We ran transition-state theory on HSE06-D3(BJ)//r2SCAN+rVV10 with a ωB97M-V cluster correction on the etch step (*Si)2(*SiF)SiF + HCl(g) → (*Si)2SiClF + *SiHF (HCl breaking the Si-Si dimer bond) on (2×1)-reconstructed Si(100) surface with each dimer atom capped by a single F (1.18 nm² cell) (remark: r2SCAN+rVV10 missed its lab check on barriers) and found that its log10 reaction rate (s⁻¹ per free site, from gas, 1 Torr, 25 °C) is -21.5, its log10 reaction rate (s⁻¹ per free site, from gas, 1 Torr, 250 °C) is -11.1, its log10 reaction rate (s⁻¹ per free site, from gas, 1 Torr, 600 °C) is -5.4, its decadic logarithm of the barrier-crossing rate constant in s⁻¹ from the adsorbed state at 25 °C is -15.0 and its decadic logarithm of the barrier-crossing rate constant in s⁻¹ from the adsorbed state at 250 °C is -3.6.